Task: estimate the r2SCAN result for H substituting for O (site 3 of 3) in Ta2O5 (Cmmm) (20% H).
Answer: theoretical maximum bandgap in the neighbourhood of the Fermi energy 2.641 eV and theoretical E_gap (HOMO-LUMO) 0.000 eV
When undoped Ta2O5 (phase not stated) is measured, the band gap is 4.2 eV (300 K).

Q: What does HSE06 give for the LaNi₃Zn₂(110) surface (Cmcm) (6.1 Å film)?
A: The theoretical band gap is 0.00 eV.

Q: What does PBEsol give for the Ag₂CuAl₂(010) surface (Imm2) (7.5 Å film)?
A: The density of states within about 0.2 eV of the Fermi energy is 0.425 states/eV per atom.

Q: What does MACE-MPA-0 (machine-learned potential) give for CaAgGe₂ (Pnma)?
A: The lowest zone-center optical phonon frequency (negative if imaginary) is 30.46 cm⁻¹.

Q: What does PET-OMat-S (machine-learned potential) give for the Ni₂B(001) surface (Pnma) (6.2 Å film)?
A: The surface formation energy is 2.23 J m-2.

Q: What does LDA give for the Mg₂PtSn(110) surface (P4/mmm) (6.6 Å film) (remark: doubtful)?
A: The density of states within about 0.2 eV of the Fermi energy is 0.469 states/eV per atom.

Q: What does r2SCAN give for Pt on the Co site in MgZrIrCo (F-43m) (1 in 8) (remark: doubtful: the cells may be in different spin or electronic states, so their differences needn't come from the stated change)?
A: The ΔE_sub is -2.84 eV.

Task: estimate the rVV10 result for the neutral S vacancy (site 5 of 9) in ordered Hf₀.₆Zr₀.₄S₁.₈Se₀.₂ (P3m1) (45-atom cell) (remark: doubtful: the moment doesn't fit the electron count, so bands are partly filled on this k-mesh).
Answer: net magnetic moment of the simulation cell (spin only) 1.56 μ_B and largest single-site spin moment (m_max) 0.239 μ_B

Task: estimate the r2SCAN result for CaRh2Ge2 (I4/mmm).
Answer: lattice parameter a 4.143 Å and c lattice constant 10.40 Å

Q: What does HSE06 give for Nb on the Zr site in ZrNiCuSi₂ (I-4m2) (1 in 5)?
A: The ΔE_sub is 1.41 eV.

Task: estimate the rVV10 result for ZnGa₂SiAs₄ (I-42m).
Answer: volume 23.3 A^3/atom

Task: estimate the PBEsol result for SrScAgSeTe₂ (Cmcm).
Answer: formation energy -1.21 eV per atom